Relaxed structures from a DFT study of Mo on Zn's site in Zn4SeS3 (P-43m)

They can include metastable forms and reference structures, such as a clean host or a free molecule. Learned potentials proposed many of the starting structures, and made any amorphous part.

A periodic cell (MoS18Se6Zn23, charge +4), relaxed in r2SCAN with forces of up to 0.23 eV/Å left:
48
Lattice="-5.4591 -5.4591 5.4591 -5.4591 5.4591 5.4591 -5.4591 0 -10.9182" pbc="T T T"
Zn -6.998 1.254 -6.74
Se -10.9 0.01 -5.451
Se -5.446 0.006 -5.459
S -8.203 2.735 -5.464
Se -10.866 -5.405 -5.41
S -8.248 -2.786 -5.381
Mo -9.503 -4.084 -4.057
Zn -9.513 1.393 -4.057
Zn -6.736 -1.283 -3.893
S -10.812 -2.803 -2.788
S -8.185 0.038 -2.721
S -2.728 -0.006 -2.714
S -10.923 2.733 -2.741
S -5.452 2.732 -2.709
Zn -12.207 1.245 -1.533
Zn -4.059 -1.367 -1.377
Zn -6.827 1.414 -1.371
Zn -6.713 -3.921 -1.277
Zn -9.353 -1.286 -1.267
Zn -9.614 3.924 -1.275
S -8.187 -2.75 0.033
Se -10.9 0.017 0.016
Se -5.471 -0.01 0.005
S -8.153 2.742 0
Zn -12.181 -1.532 1.292
Zn -9.515 -4.055 1.448
Zn -6.866 -1.367 1.405
Zn -9.44 1.413 1.418
Zn -4.135 1.413 1.387
Zn -6.864 4.098 1.403
Zn -1.533 -1.514 1.5
S -5.455 -2.763 2.697
S -8.166 0.005 2.741
S -2.75 0.005 2.706
S -13.687 0.056 2.676
S -10.873 2.726 2.721
S -5.494 2.747 2.737
Zn -6.993 -3.924 3.929
Zn -4.214 -1.31 3.923
Zn -3.972 3.938 3.932
Zn -9.505 -1.373 4.03
Zn -6.867 1.405 4.056
Se -10.918 -0.033 5.436
S -8.182 2.74 5.442
S -8.22 -2.755 5.465
Zn -6.992 -1.293 6.692
Zn -9.538 1.399 6.789
S -8.218 -0.005 8.166

A periodic cell (MoS18Se6Zn23, charge +2, atomic moments summing to 1.7 μB), relaxed in r2SCAN with forces of up to 0.28 eV/Å left:
48
Lattice="-5.4591 -5.4591 5.4591 -5.4591 5.4591 5.4591 -5.4591 0 -10.9182" pbc="T T T"
Zn -6.922 1.331 -6.807
Se -10.916 -5.456 -5.456
S -8.174 -2.728 -5.459
Se -10.91 0.011 -5.461
Se -5.452 0.001 -5.457
S -8.188 2.729 -5.464
Zn -9.507 1.388 -4.06
Mo -9.492 -4.052 -4.047
Zn -6.803 -1.342 -3.982
S -10.913 -2.731 -2.736
S -8.186 0.014 -2.72
S -2.726 -0.004 -2.719
S -10.916 2.725 -2.736
Zn -12.26 1.322 -1.472
Zn -4.064 -1.379 -1.382
Zn -6.843 1.409 -1.386
Zn -6.786 -3.988 -1.336
Zn -9.449 -1.357 -1.347
Zn -9.566 3.985 -1.333
S -8.188 -2.736 0.014
Se -10.913 -0.004 0
Se -5.468 -0.001 0.004
S -8.175 2.731 0.005
Zn -9.511 -4.056 1.422
Zn -12.25 -1.47 1.352
Zn -1.457 -1.452 1.449
Zn -6.86 -1.384 1.402
Zn -9.497 1.398 1.405
Zn -4.095 1.406 1.391
Zn -6.858 4.075 1.404
S -10.912 -2.729 2.74
S -5.459 -2.744 2.714
S -13.639 -0.002 2.738
S -8.178 0.007 2.729
S -2.741 -0.002 2.723
S -10.897 2.733 2.726
S -5.468 2.74 2.737
Zn -6.918 -3.998 4.003
Zn -9.506 -1.381 4.041
Zn -4.136 -1.36 3.997
Zn -4.016 4.009 4.006
Zn -6.865 1.406 4.055
Se -10.918 -0.016 5.448
S -8.205 -2.738 5.457
S -8.181 2.74 5.453
Zn -6.92 -1.348 6.772
Zn -9.531 1.407 6.821
S -8.201 -0.004 8.171

A periodic cell (MoS18Se6Zn23), relaxed in r2SCAN:
48
Lattice="-5.4591 -5.4591 5.4591 -5.4591 5.4591 5.4591 -5.4591 0 -10.9182" pbc="T T T"
Zn -6.868 1.394 -6.859
S -8.167 -2.727 -5.481
Se -10.908 -0.013 -5.468
Se -5.44 -0.004 -5.483
S -8.186 2.723 -5.465
Mo -9.496 -4.055 -4.059
Zn -6.837 -1.393 -4.082
Zn -9.506 1.383 -4.068
S -10.903 2.725 -2.751
S -10.918 -2.728 -2.73
S -8.177 -0.013 -2.74
S -2.72 -0.014 -2.744
S -5.446 2.713 -2.74
Zn -6.835 -4.063 -1.398
Zn -9.514 -1.397 -1.4
Zn -4.049 -1.411 -1.41
Zn -12.297 1.397 -1.433
Zn -6.857 1.394 -1.409
Zn -9.501 4.038 -1.408
S -8.176 -2.737 -0.011
Se -10.917 -0.002 -0.006
Se -5.452 -0.009 -0.015
S -8.181 2.716 -0.002
Zn -9.504 -4.069 1.386
Zn -12.302 -1.42 1.393
Zn -6.847 -1.409 1.39
Zn -9.514 1.391 1.398
Zn -4.049 1.387 1.385
Zn -6.846 4.047 1.391
S -5.454 -2.738 2.725
S -13.626 -0.01 2.729
S -8.181 -0.012 2.72
S -2.714 -0.007 2.71
S -10.91 2.728 2.72
S -5.454 2.708 2.717
Zn -6.863 -4.068 4.047
Zn -9.508 -1.412 4.048
Zn -4.043 -1.396 4.035
Zn -4.059 4.038 4.043
Zn -6.857 1.387 4.057
S -8.181 -2.739 5.449
Se -5.454 5.448 5.446
Se -10.905 -0.013 5.454
S -8.19 2.712 5.452
Zn -6.857 4.039 6.841
Zn -6.862 -1.401 6.854
Zn -9.515 1.39 6.861
S -8.186 -0.01 8.185

A periodic cell (MoS18Se6Zn23, atomic moments summing to 1.6 μB), relaxed in r2SCAN with forces of up to 0.15 eV/Å left:
48
Lattice="-5.4591 -5.4591 5.4591 -5.4591 5.4591 5.4591 -5.4591 0 -10.9182" pbc="T T T"
Zn -6.955 1.339 -6.776
S -8.032 -2.724 -5.607
Se -10.904 -0.054 -5.466
Se -5.431 -0.01 -5.472
Se -10.883 -5.412 -5.444
S -8.229 2.726 -5.425
Zn -6.798 -1.416 -4.079
Zn -9.51 1.354 -4.057
Zn -12.283 4.063 -4.084
Mo -9.51 -3.8 -4.038
S -10.866 2.732 -2.773
S -8.181 -0.063 -2.74
S -2.723 -0.024 -2.745
S -5.464 2.715 -2.745
S -11.082 -2.704 -2.585
Zn -12.228 1.344 -1.509
Zn -9.51 -1.421 -1.361
Zn -4.045 -1.413 -1.406
Zn -6.852 1.365 -1.421
Zn -9.484 4.069 -1.43
S -8.163 -2.753 -0.003
Se -10.907 -0.008 0.005
Se -5.444 -0.011 -0.009
S -8.171 2.716 -0.027
Zn -9.507 -4.065 1.395
Zn -12.336 -1.396 1.409
Zn -6.845 -1.409 1.386
Zn -9.498 1.392 1.391
Zn -4.056 1.4 1.393
Zn -6.847 4.042 1.386
S -5.459 -2.749 2.707
S -8.175 -0.018 2.72
S -2.731 -0.02 2.707
S -13.659 0.054 2.693
S -10.895 2.71 2.73
S -5.457 2.72 2.735
Zn -6.851 -4.094 4.036
Zn -9.515 -1.421 4.039
Zn -4.054 -1.424 4.012
Zn -12.296 1.362 4.054
Zn -6.845 1.369 4.058
Zn -4.069 4.059 4.069
S -8.19 -2.756 5.428
S -8.162 2.722 5.448
Se -10.895 -0.024 5.452
Zn -6.905 -1.415 6.833
Zn -9.508 1.398 6.843
S -8.201 -0.019 8.168

A periodic cell (MoS18Se6Zn23, atomic moments summing to 3.2 μB), relaxed in r2SCAN:
48
Lattice="-5.4591 -5.4591 5.4591 -5.4591 5.4591 5.4591 -5.4591 0 -10.9182" pbc="T T T"
Zn -6.975 1.347 -6.769
S -8.022 -2.732 -5.628
Se -10.896 -0.064 -5.453
Se -5.456 -0.014 -5.471
S -8.233 2.752 -5.428
Zn -6.829 -1.444 -4.071
Zn -9.507 1.371 -4.063
Mo -9.425 -3.827 -3.977
S -8.185 -0.049 -2.754
S -2.743 -0.022 -2.773
S -10.872 2.75 -2.789
S -5.46 2.713 -2.746
S -11.079 -2.726 -2.579
Zn -12.208 1.346 -1.52
Zn -6.821 -4.049 -1.381
Zn -9.507 -1.437 -1.398
Zn -4.035 -1.413 -1.408
Zn -6.862 1.369 -1.425
Zn -9.499 4.056 -1.41
S -8.172 -2.739 0.005
Se -10.888 -0.007 -0.009
Se -5.449 -0.012 -0.022
S -8.175 2.709 -0.018
Zn -9.522 -4.066 1.378
Zn -12.3 -1.396 1.387
Zn -6.845 -1.398 1.388
Zn -1.379 -1.373 1.364
Zn -9.497 1.388 1.396
Zn -4.067 1.397 1.388
Zn -6.847 4.038 1.388
S -5.466 -2.751 2.704
S -8.174 -0.014 2.729
S -2.742 -0.015 2.708
S -10.888 2.713 2.729
S -5.454 2.713 2.733
S -13.585 0 2.766
Zn -6.89 -4.081 4.007
Zn -9.523 -1.413 4.044
Zn -4.054 -1.436 4.013
Zn -6.834 1.369 4.071
Se -5.474 -5.404 5.428
S -8.201 -2.756 5.427
Se -10.897 -0.016 5.465
S -8.168 2.713 5.455
Zn -6.899 -1.438 6.84
Zn -9.503 1.39 6.853
S -8.185 -0.019 8.171
Zn -9.543 -1.373 9.527

A periodic cell (MoS18Se6Zn23, charge -2, atomic moments summing to 3.2 μB), relaxed in r2SCAN:
48
Lattice="-5.4591 -5.4591 5.4591 -5.4591 5.4591 5.4591 -5.4591 0 -10.9182" pbc="T T T"
Zn -6.832 -1.372 -9.513
Zn -9.489 -1.418 -6.832
Zn -6.91 1.379 -6.85
S -8.081 -2.677 -5.536
Se -5.375 0.043 -5.512
S -8.233 2.709 -5.474
Se -10.871 -5.397 -5.367
Se -10.925 -0.006 -5.446
Zn -6.794 -1.363 -4.11
Zn -9.519 1.412 -4.039
Mo -9.342 -3.888 -3.685
S -8.124 0.052 -2.769
S -11.226 -2.629 -2.712
S -2.697 -0.036 -2.687
S -10.94 2.702 -2.733
S -5.421 2.685 -2.718
Zn -7.332 -3.705 -1.811
Zn -9.13 -1.896 -1.833
Zn -4.045 -1.425 -1.376
Zn -12.271 1.333 -1.353
Zn -6.855 1.419 -1.384
Zn -9.496 3.97 -1.397
Se -10.784 -0.114 -0.126
Se -5.46 -0.012 0.025
S -8.179 2.684 0.063
S -8.134 -2.683 0.229
Zn -12.192 -1.465 1.275
Zn -6.812 4.106 1.349
Zn -9.576 1.321 1.378
Zn -4.064 1.417 1.403
Zn -9.459 -4.078 1.451
Zn -6.835 -1.351 1.533
S -13.521 -0.315 2.737
S -2.761 -0.007 2.715
S -5.466 2.745 2.734
S -10.857 2.763 2.697
S -5.454 -2.731 2.801
S -8.204 0.037 2.804
Zn -6.848 -4.085 4.124
Zn -9.618 -1.343 4.096
Zn -6.859 1.435 4.097
Zn -4.106 4.099 4.104
S -8.25 -2.712 5.425
Se -11.046 0.122 5.361
S -8.197 2.728 5.514
Zn -7.006 -1.322 6.832
Zn -9.624 1.374 6.834
S -8.275 0.058 8.208

A periodic cell (MoS18Se6Zn23, charge -4, atomic moments summing to 1.6 μB), relaxed in r2SCAN with forces of up to 0.21 eV/Å left:
48
Lattice="-5.4591 -5.4591 5.4591 -5.4591 5.4591 5.4591 -5.4591 0 -10.9182" pbc="T T T"
Zn -6.753 -1.298 -9.49
Zn -6.876 1.3 -6.766
S -8.085 -2.707 -5.784
S -8.217 2.725 -5.473
Se -10.884 -0.038 -5.419
Se -10.786 -5.302 -5.332
Se -5.538 -0.107 -5.331
Zn -4.06 1.338 -4.078
Zn -9.478 1.447 -4.022
Mo -9.192 -3.676 -3.759
Zn -7.326 -1.834 -3.733
S -2.66 0.021 -2.665
S -8.116 0.236 -2.66
S -10.914 2.721 -2.743
S -11.245 -2.716 -2.649
Zn -7.362 -3.677 -1.918
Zn -9.192 -1.837 -1.9
Zn -12.238 1.295 -1.434
Zn -6.822 1.559 -1.357
Zn -3.96 -1.387 -1.345
Zn -14.983 -1.314 -1.319
Zn -9.561 4.047 -1.32
Se -10.807 -0.094 -0.083
Se -5.446 0.029 0.022
S -8.159 2.749 0.118
S -8.167 -2.715 0.179
Zn -12.256 -1.411 1.344
Zn -9.565 1.361 1.394
Zn -4.046 1.451 1.4
Zn -6.793 4.136 1.4
Zn -6.876 -1.374 1.451
S -10.83 -2.721 2.735
S -5.47 -2.717 2.712
S -2.767 0.02 2.692
S -13.603 -0.298 2.777
S -8.141 0.052 2.79
S -10.704 2.758 2.804
S -5.436 2.771 2.77
Zn -4.054 -1.416 3.997
Zn -6.782 -4.062 4.121
Zn -9.566 -1.307 4.077
Zn -6.803 1.414 4.128
S -8.234 -2.709 5.394
Se -10.993 0.106 5.389
S -8.098 2.77 5.538
Zn -9.559 1.398 6.818
Zn -6.948 -1.425 6.857
S -8.248 0.011 8.144

A periodic cell (MoS18Se6Zn23, charge -3, atomic moments summing to 2.4 μB), relaxed in r2SCAN with forces of up to 0.22 eV/Å left:
48
Lattice="-5.4591 -5.4591 5.4591 -5.4591 5.4591 5.4591 -5.4591 0 -10.9182" pbc="T T T"
Zn -6.778 -1.318 -9.505
Zn -6.853 1.327 -6.783
S -8.084 -2.681 -5.787
Se -10.899 -0.02 -5.457
S -8.223 2.721 -5.481
Se -10.814 -5.337 -5.368
Se -5.535 -0.107 -5.358
Zn -4.09 1.316 -4.059
Zn -9.498 1.422 -4.045
Mo -9.206 -3.714 -3.77
Zn -7.242 -1.874 -3.74
S -10.903 2.73 -2.753
S -11.218 -2.674 -2.693
S -2.674 0.002 -2.685
S -8.171 0.109 -2.704
S -5.42 2.707 -2.724
Zn -7.329 -3.699 -1.805
Zn -9.207 -1.885 -1.765
Zn -3.981 -1.391 -1.357
Zn -14.99 -1.328 -1.357
Zn -12.236 1.306 -1.444
Zn -6.866 1.464 -1.397
Zn -9.551 4.048 -1.328
Se -10.818 -0.101 -0.086
Se -5.456 0.016 0.007
S -8.162 2.723 0.068
S -8.169 -2.726 0.229
Zn -12.252 -1.428 1.331
Zn -9.55 1.346 1.368
Zn -4.057 1.446 1.389
Zn -6.807 4.12 1.366
Zn -6.852 -1.36 1.474
S -5.463 -2.725 2.719
S -2.744 0.041 2.685
S -5.452 2.764 2.746
S -13.589 -0.251 2.761
S -8.168 0.037 2.78
S -10.73 2.721 2.791
Zn -4.05 -1.387 3.977
Zn -6.805 -4.063 4.102
Zn -9.597 -1.33 4.061
Zn -6.834 1.423 4.098
S -8.249 -2.713 5.383
Se -11.012 0.101 5.369
S -8.128 2.758 5.519
Zn -6.963 -1.389 6.811
Zn -9.578 1.391 6.802
S -8.245 0.022 8.136

A periodic cell (MoS18Se6Zn23, charge -1, atomic moments summing to 0.7 μB), relaxed in r2SCAN with forces of up to 0.19 eV/Å left:
48
Lattice="-5.4591 -5.4591 5.4591 -5.4591 5.4591 5.4591 -5.4591 0 -10.9182" pbc="T T T"
Zn -9.48 -1.425 -6.883
Zn -6.913 1.381 -6.814
Se -10.885 -5.439 -5.451
S -8.118 -2.733 -5.526
Se -5.428 -0.003 -5.482
S -8.217 2.729 -5.431
Zn -6.828 -1.412 -4.114
Zn -9.51 1.372 -4.06
Mo -9.543 -3.9 -3.982
S -10.877 2.735 -2.769
S -8.175 -0.039 -2.737
S -2.72 -0.022 -2.747
S -5.441 2.701 -2.741
S -11.062 -2.657 -2.609
Zn -9.544 -1.392 -1.377
Zn -4.042 -1.416 -1.409
Zn -12.278 1.418 -1.449
Zn -6.855 1.373 -1.42
Zn -9.468 4.067 -1.437
S -8.168 -2.736 -0.017
Se -10.915 0.023 0.014
Se -5.444 -0.014 -0.012
S -8.171 2.708 -0.009
Zn -9.499 -4.068 1.376
Zn -12.322 -1.395 1.413
Zn -6.848 -1.414 1.387
Zn -9.514 1.401 1.404
Zn -4.043 1.392 1.39
Zn -6.847 4.036 1.388
S -5.468 -2.739 2.721
S -13.634 0.015 2.703
S -8.178 -0.017 2.722
S -2.72 -0.008 2.707
S -10.905 2.732 2.729
S -5.455 2.705 2.717
Zn -9.513 -1.422 4.047
Zn -12.305 1.363 4.035
Zn -6.842 -4.106 4.059
Zn -6.839 1.37 4.059
Zn -4.078 4.066 4.07
S -8.183 -2.742 5.44
S -8.175 2.71 5.446
Se -10.903 -0.019 5.454
Se -5.451 -0.038 5.451
Zn -6.825 4.067 6.819
Zn -6.902 -1.387 6.87
Zn -9.519 1.404 6.86
S -8.209 0.02 8.19

A periodic cell (MoS18Se6Zn23, charge -1, atomic moments summing to 2.3 μB), relaxed in r2SCAN with forces of up to 0.23 eV/Å left:
48
Lattice="-5.4591 -5.4591 5.4591 -5.4591 5.4591 5.4591 -5.4591 0 -10.9182" pbc="T T T"
Zn -9.479 -1.45 -6.889
Zn -6.927 1.4 -6.82
S -8.112 -2.755 -5.552
Se -10.899 -0.05 -5.467
Se -5.455 -0.004 -5.487
S -8.227 2.749 -5.44
Zn -6.847 -1.444 -4.123
Zn -9.512 1.377 -4.07
Mo -9.451 -4.009 -3.937
S -8.176 -0.042 -2.754
S -2.739 -0.029 -2.772
S -10.879 2.752 -2.785
S -5.433 2.682 -2.747
S -11.044 -2.704 -2.638
Zn -12.262 1.417 -1.474
Zn -6.833 -4.057 -1.392
Zn -9.548 -1.419 -1.417
Zn -4.04 -1.418 -1.412
Zn -6.855 1.362 -1.426
Zn -9.494 4.045 -1.402
S -8.181 -2.727 -0.016
Se -10.905 0.014 -0.009
Se -5.444 -0.017 -0.015
S -8.171 2.687 -0.003
Zn -1.361 -1.345 1.346
Zn -9.51 -4.082 1.356
Zn -12.284 -1.417 1.387
Zn -6.855 -1.402 1.384
Zn -9.508 1.383 1.404
Zn -4.052 1.397 1.394
Zn -6.848 4.031 1.385
S -5.475 -2.732 2.703
S -8.179 -0.018 2.734
S -2.73 0.001 2.709
S -10.903 2.724 2.723
S -5.452 2.716 2.731
S -13.518 -0.094 2.82
Zn -6.892 -4.069 4.012
Zn -9.531 -1.418 4.05
Zn -6.83 1.369 4.072
Se -5.467 -5.384 5.41
S -8.202 -2.739 5.436
S -8.166 2.723 5.449
Se -10.895 -0.012 5.473
Zn -6.886 -1.418 6.869
Zn -9.51 1.408 6.862
S -8.188 0.021 8.173
Zn -9.536 -1.35 9.519

A periodic cell (MoS18Se6Zn23, charge +1, atomic moments summing to 0.9 μB), relaxed in r2SCAN with forces of up to 0.33 eV/Å left:
48
Lattice="-5.4591 -5.4591 5.4591 -5.4591 5.4591 5.4591 -5.4591 0 -10.9182" pbc="T T T"
Zn -6.898 1.366 -6.829
S -8.171 -2.697 -5.468
Se -5.445 0.004 -5.468
S -8.192 2.728 -5.467
Zn -9.513 1.39 -4.061
Mo -9.483 -4.045 -4.03
Zn -6.821 -1.359 -4.029
S -10.925 -2.698 -2.723
S -8.181 0.011 -2.725
S -2.723 -0.005 -2.721
S -10.918 2.729 -2.737
S -5.446 2.721 -2.728
Zn -6.811 -4.022 -1.364
Zn -9.482 -1.364 -1.366
Zn -4.063 -1.39 -1.388
Zn -12.285 1.365 -1.442
Zn -6.848 1.406 -1.395
Zn -9.537 4.008 -1.364
S -8.183 -2.732 0.001
Se -10.919 0.003 0.005
Se -5.464 0.001 0.002
S -8.18 2.723 0.006
Zn -9.505 -4.061 1.403
Zn -12.273 -1.455 1.37
Zn -6.857 -1.394 1.399
Zn -1.432 -1.426 1.415
Zn -9.51 1.4 1.406
Zn -4.076 1.405 1.394
Zn -6.858 4.061 1.402
S -5.463 -2.739 2.725
S -13.622 -0.035 2.74
S -8.185 0 2.725
S -2.733 0.003 2.721
S -10.908 2.734 2.728
S -5.466 2.729 2.732
Zn -6.889 -4.027 4.036
Zn -9.51 -1.394 4.048
Zn -4.102 -1.369 4.02
Zn -4.047 4.033 4.029
Zn -6.868 1.401 4.056
S -8.196 -2.733 5.458
Se -10.917 -0.014 5.452
Se -5.462 0.008 5.458
S -8.191 2.729 5.456
Se -5.462 5.443 5.461
Zn -6.903 -1.365 6.824
Zn -9.53 1.403 6.843
S -8.204 0.006 8.188

A periodic cell (MoS18Se6Zn23, charge +1, atomic moments summing to 2.5 μB), relaxed in r2SCAN:
48
Lattice="-5.4591 -5.4591 5.4591 -5.4591 5.4591 5.4591 -5.4591 0 -10.9182" pbc="T T T"
Zn -6.876 -1.396 -9.497
Zn -6.978 1.341 -6.76
S -8.07 -2.755 -5.562
Se -5.446 0.001 -5.469
Se -10.886 -5.408 -5.419
Se -10.914 -0.04 -5.449
S -8.229 2.744 -5.419
Zn -6.796 -1.397 -4.05
Zn -9.515 1.367 -4.054
Mo -9.516 -3.876 -4.019
S -10.884 2.744 -2.769
S -8.184 -0.043 -2.742
S -2.712 -0.005 -2.723
S -5.464 2.72 -2.739
S -11.062 -2.723 -2.602
Zn -12.226 1.347 -1.504
Zn -6.818 -4.04 -1.384
Zn -14.961 -1.395 -1.405
Zn -9.49 -1.399 -1.356
Zn -4.049 -1.391 -1.391
Zn -6.863 1.387 -1.408
Zn -9.517 4.05 -1.401
S -8.177 -2.748 0.003
Se -10.899 0.005 -0.004
Se -5.463 -0.001 -0.003
S -8.179 2.735 -0.018
Zn -9.508 -4.066 1.407
Zn -12.284 -1.414 1.374
Zn -6.857 -1.396 1.397
Zn -9.492 1.402 1.396
Zn -4.09 1.405 1.405
Zn -6.85 4.055 1.396
S -5.468 -2.744 2.719
S -13.65 0.032 2.688
S -8.181 -0.003 2.729
S -2.754 -0.008 2.732
S -10.891 2.724 2.732
S -5.462 2.74 2.755
Zn -6.882 -4.032 4.046
Zn -9.519 -1.405 4.042
Zn -4.083 -1.416 4.026
Zn -6.858 1.387 4.069
Se -10.915 -0.013 5.448
S -8.209 -2.741 5.457
S -8.17 2.74 5.463
Zn -6.923 -1.389 6.836
Zn -9.529 1.412 6.835
S -8.206 0.008 8.175

A periodic cell (MoS18Se6Zn23, charge +3, atomic moments summing to 0.9 μB), relaxed in r2SCAN with forces of up to 0.13 eV/Å left:
48
Lattice="-5.4591 -5.4591 5.4591 -5.4591 5.4591 5.4591 -5.4591 0 -10.9182" pbc="T T T"
Zn -6.969 1.294 -6.774
Se -10.916 0.015 -5.455
Se -5.451 0.009 -5.455
S -8.201 2.734 -5.464
Se -10.858 -5.434 -5.404
S -8.243 -2.742 -5.399
Zn -9.516 1.387 -4.05
Mo -9.483 -4.072 -4.043
Zn -6.783 -1.328 -3.947
S -10.827 -2.752 -2.788
S -8.179 0.026 -2.722
S -2.718 -0.009 -2.71
S -10.925 2.74 -2.741
S -5.457 2.724 -2.723
Zn -12.235 1.289 -1.508
Zn -4.053 -1.382 -1.377
Zn -6.837 1.412 -1.378
Zn -6.752 -3.941 -1.311
Zn -9.4 -1.343 -1.33
Zn -9.586 3.969 -1.313
S -8.187 -2.746 0.028
Se -10.896 0.005 -0.004
Se -5.467 -0.008 0.003
S -8.169 2.739 0.001
Zn -12.218 -1.491 1.318
Zn -9.507 -4.063 1.439
Zn -6.861 -1.382 1.406
Zn -9.468 1.406 1.407
Zn -4.119 1.412 1.397
Zn -6.86 4.078 1.405
Zn -1.489 -1.456 1.466
S -5.457 -2.758 2.708
S -13.685 0.003 2.69
S -8.179 -0.002 2.732
S -2.759 0.001 2.722
S -10.88 2.732 2.721
S -5.477 2.748 2.744
Zn -6.955 -3.955 3.974
Zn -9.514 -1.388 4.03
Zn -4.17 -1.35 3.983
Zn -6.874 1.404 4.044
Se -10.923 -0.024 5.438
S -8.22 -2.746 5.464
S -8.172 2.739 5.452
Zn -6.944 -1.34 6.745
Zn -9.531 1.406 6.803
S -8.207 0.001 8.16
Zn -9.461 -1.457 9.439

A periodic cell (MoS18Se6Zn23, charge -2, atomic moments summing to 3.2 μB), relaxed in r2SCAN with forces of up to 0.14 eV/Å left:
48
Lattice="-5.4591 -5.4591 5.4591 -5.4591 5.4591 5.4591 -5.4591 0 -10.9182" pbc="T T T"
Zn -6.804 -1.318 -9.532
Zn -6.838 1.372 -6.795
S -8.14 -2.622 -5.754
S -8.211 2.755 -5.486
Se -10.849 -5.342 -5.407
Se -5.582 -0.074 -5.339
Zn -4.099 1.349 -4.099
Zn -9.509 1.463 -4.065
Mo -9.196 -3.806 -3.856
Zn -7.297 -1.831 -3.68
S -10.922 2.752 -2.754
S -11.084 -2.641 -2.667
S -8.214 0.122 -2.686
S -2.673 0.062 -2.737
Zn -7.297 -3.664 -1.858
Zn -9.508 -1.43 -1.466
Zn -12.298 1.384 -1.467
Zn -3.962 -1.329 -1.386
Zn -6.849 1.484 -1.396
Zn -9.614 4.048 -1.276
Se -10.93 0.028 0.01
Se -5.449 0.038 -0.009
S -8.24 -2.673 0.077
S -8.168 2.737 0.058
Zn -6.805 4.152 1.346
Zn -12.304 -1.426 1.391
Zn -6.873 -1.358 1.395
Zn -9.509 1.405 1.415
Zn -4.061 1.477 1.376
S -10.869 -2.724 2.727
S -5.47 -2.686 2.687
S -2.721 0.087 2.667
S -5.458 2.785 2.723
S -13.636 -0.257 2.829
S -8.166 0.026 2.758
S -10.727 2.79 2.773
Zn -4.072 -1.31 3.947
Zn -6.809 -4.025 4.075
Zn -9.58 -1.309 4.089
Zn -6.855 1.457 4.066
Se -11.025 0.142 5.343
S -8.201 -2.677 5.415
Se -5.449 0.026 5.449
S -8.153 2.775 5.497
Zn -6.905 -1.357 6.838
Zn -9.586 1.404 6.785
S -8.243 0.038 8.14
Zn -9.544 -1.321 9.544

A periodic cell (MoS18Se6Zn23, charge -2, atomic moments summing to 3.2 μB), relaxed in r2SCAN:
48
Lattice="-5.4591 -5.4591 5.4591 -5.4591 5.4591 5.4591 -5.4591 0 -10.9182" pbc="T T T"
Zn -6.833 -1.32 -9.539
Zn -6.899 1.337 -6.778
S -8.129 -2.686 -5.73
S -8.242 2.759 -5.489
Se -10.865 -5.34 -5.398
Se -5.577 -0.087 -5.362
Zn -4.116 1.341 -4.09
Zn -9.55 1.477 -4.075
Mo -9.277 -3.761 -3.816
Zn -7.268 -1.775 -3.741
S -10.952 2.757 -2.758
S -11.201 -2.682 -2.684
S -2.716 0.026 -2.727
S -8.198 0.173 -2.733
Zn -7.237 -3.766 -1.768
Zn -9.237 -1.749 -1.794
Zn -12.26 1.321 -1.451
Zn -4.025 -1.369 -1.396
Zn -6.868 1.5 -1.404
Zn -9.605 4.05 -1.317
Se -10.84 -0.088 -0.108
Se -5.483 0.023 -0.019
S -8.215 -2.716 0.117
S -8.196 2.737 0.052
Zn -12.268 -1.405 1.326
Zn -9.564 1.344 1.346
Zn -6.882 -1.364 1.419
Zn -4.092 1.454 1.372
Zn -6.837 4.137 1.35
S -10.887 -2.721 2.713
S -5.49 -2.708 2.708
S -8.194 0.031 2.746
S -2.769 0.049 2.675
S -10.795 2.741 2.733
S -5.477 2.778 2.72
S -13.631 -0.239 2.768
Zn -4.082 -1.359 3.981
Zn -6.849 -4.049 4.078
Zn -9.597 -1.32 4.063
Zn -6.868 1.436 4.057
Se -11.036 0.121 5.35
S -8.245 -2.694 5.403
Se -5.472 0.006 5.453
S -8.179 2.763 5.48
Zn -6.964 -1.358 6.828
Zn -9.601 1.406 6.788
S -8.27 0.045 8.14
Zn -9.562 -1.321 9.537

A periodic cell (MoS18Se6Zn23, charge -2, atomic moments summing to 3.3 μB), relaxed in r2SCAN with forces of up to 0.25 eV/Å left:
48
Lattice="-5.4591 -5.4591 5.4591 -5.4591 5.4591 5.4591 -5.4591 0 -10.9182" pbc="T T T"
Zn -6.878 1.309 -6.776
S -8.076 -2.696 -5.709
Se -10.895 -0.026 -5.457
S -8.207 2.724 -5.48
Se -10.852 -5.398 -5.416
Se -5.516 -0.098 -5.371
Zn -4.067 1.321 -4.059
Zn -9.506 1.436 -4.062
Zn -12.259 4.096 -4.067
Mo -9.245 -3.793 -3.797
Zn -7.118 -1.693 -3.826
S -11.18 -2.697 -2.664
S -2.677 -0.015 -2.71
S -8.15 0.131 -2.722
S -10.913 2.716 -2.747
Zn -7.275 -3.698 -1.83
Zn -9.2 -1.78 -1.775
Zn -14.983 -1.363 -1.388
Zn -3.994 -1.398 -1.381
Zn -12.227 1.293 -1.436
Zn -6.822 1.467 -1.385
Zn -9.554 4.01 -1.325
Se -10.803 -0.119 -0.111
Se -5.454 -0.013 0.002
S -8.164 2.699 0.055
S -8.177 -2.741 0.151
Zn -12.224 -1.436 1.323
Zn -9.53 1.309 1.35
Zn -6.803 4.105 1.347
Zn -6.854 -1.393 1.449
Zn -4.061 1.42 1.387
S -10.857 -2.75 2.727
S -5.453 -2.739 2.723
S -2.736 0.013 2.684
S -10.756 2.717 2.732
S -5.453 2.747 2.726
S -13.569 -0.279 2.783
S -8.163 0.008 2.765
Zn -4.047 -1.39 3.991
Zn -6.826 -4.071 4.086
Zn -9.575 -1.342 4.083
Zn -6.832 1.408 4.073
S -8.224 -2.721 5.418
Se -11.012 0.092 5.355
S -8.147 2.732 5.489
Zn -6.938 -1.381 6.835
Zn -9.581 1.367 6.79
S -8.236 0.021 8.148
